Calculated properties

crystal; case; method; remark; ⁶⁹Ga isotropic hyperfine coupling [MHz]; Ga-69 dipolar hyperfine constant A_dip (A∥ = A_iso + 2A_dip) [MHz]
wurtzite GaN; nitrogen-nitrogen pair (N_i–N_i), charge +1, spin 1/2, about C1 symmetry, nucleus: Ga with 4 N at 1.85 to 2.01 Å and 2 Ga at 2.72 to 2.73 Å, 1.85 Å from the atom with the most spin; DD-PBE0 on HSE06 geometries; the isotropic part lacks core polarization; 50.9; 3.78